Computed values

antifluorite Mg<sub>2</sub>Si(111) grown on orthorhombic BeSiN<sub>2</sub>(010) | r2SCAN+rVV10 | work of separation 1.30 J/m² | shortest distance across 1.99 Å | interface dipole -1.68 eV
Cr(110) on LiGaO2(100) (β-NaFeO2 structure) | r2SCAN+rVV10 | spacing 1.64 Å
half-Heusler LiZnP(110) grown on tetragonal BaTiO<sub>3</sub>(100), fit 3 | r2SCAN+rVV10 | work of separation 1.15 J/m² | shortest distance across 2.01 Å | interface dipole 0.0297 eV
hexagonal Mg(10-10) grown on MAX-phase V<sub>2</sub>GaC(0001) | r2SCAN+rVV10 | work of separation 2.60 J/m² | shortest distance across 2.65 Å | contact potential -1.13 eV
film of fcc Ac(110) on orthorhombic P<sub>2</sub>O<sub>5</sub>(100) | r2SCAN+rVV10 with HSE06 band edges (remark: this method failed a lab check: a barrier's change between two metals on one substrate) | electron barrier 1.89 eV | hole barrier 5.71 eV
cubic MgAu(110) grown on rock-salt MgO(100), fit 2 | r2SCAN+rVV10 | shortest distance across 2.13 Å | interface dipole 1.30 eV
P-4m2 AlGaAs2(112) [zincblende (110)] on R32 Ga7Te10(01-12) | r2SCAN+rVV10 with HSE06 band edges | valence offset (film less substrate) -0.301 eV | conduction offset (film less substrate) -0.0387 eV
1L-PtS<sub>2</sub>/PtTe<sub>2</sub> interface | r2SCAN+rVV10 | unrelaxed work of separation 0.270 J/m² | spacing 3.35 Å | work function of the contact 4.39 eV | change of vacuum level on adding the sheet 0.442 eV
Fm-3m HfN(100) on Fm-3m TaN(100) | r2SCAN+rVV10 | work of separation 3.57 J/m² | shortest distance across 2.16 Å | contact potential -0.901 eV
ordered Zr<sub>0.8</sub>Ti<sub>0.2</sub>N (space group #87) | r2SCAN | calculated band gap 0.00 eV
orthorhombic BaSiN<sub>2</sub>(010)/orthorhombic BaTiO<sub>3</sub>(010) | r2SCAN+rVV10 with HSE06 band edges | valence offset (film less substrate) 2.60 eV | conduction offset (film less substrate) 3.23 eV
Fd-3m La2Hf2O7(110) on Pm-3m KMgF3(110) | r2SCAN+rVV10 with HSE06 band edges | valence offset (film less substrate) 3.48 eV | conduction offset (film less substrate) -0.416 eV